Calculated properties

formula & symmetry & system & method & remark & energy of formation [eV] \\
\hline
Hf4 N2 S1 Zn1 & P-6m2 & neutral nitrogen interstitial (N_i), vs. pure elements, 32 atoms/cell & WC & doubtful: it includes the strain energy of another functional's geometry & -1.55 \\
ordered Sn0.5GeSi1.5N4 & R3m & neutral vacant nitrogen site (Va_N) (next to 3 Si and 1 Sn), vs. pure elements, 28 atoms/cell & DFT (r2SCAN) & - & 3.38 \\
Al4 In2 P5 Sb1 & P3m1 & neutral copper in an interstitial position (Cu_i), vs. pure elements, 36 atoms/cell & DFT (r2SCAN) & - & 1.76 \\
Cu1 Sc1 Y1 & P31m & neutral vacant scandium site (Va_Sc), vs. pure elements, 27 atoms/cell & BEEF-vdW & doubtful: it includes the strain energy of another functional's geometry & 1.43 \\